Ta at the Σ11 (332)[1-10] symmetric tilt grain boundary in bcc Mo, one solute atom per 0.93 nm² by r²SCAN (remark: this method missed its lab check) -> segregation energy at the most stable site, relative to a substitutional site in bulk Mo (negative = favorable segregation) -0.11 eV
Ru-segregated Mo(001)/TiN(001) coincidence interface, substituting for Mo 1.8 Å from the interface plane, one solute atom per 0.79 nm², matched at 8:9 surface cells, rotated by 45°, TiN strained by -0.7% and -0.7% by r²SCAN (remark: not checked against measurements; an idealized interface, with no sites tried inside the TiN) -> segregation energy relative to a substitutional site in bulk Mo (negative = favorable segregation) -2.03 eV
Nb at the coincidence interface of Mo(110) with Ta-terminated WC-type TaN(0001), substituting on the most compressed Mo site, one solute atom per 1.05 nm², matched at 15:14 surface cells, rotated by 0.4°, TaN strained by 1.4% and -0.7% by r²SCAN (remark: not checked against measurements; an idealized interface, with no sites tried inside the TaN) -> segregation energy relative to a substitutional site in bulk Mo (negative = favorable segregation) 0.04 eV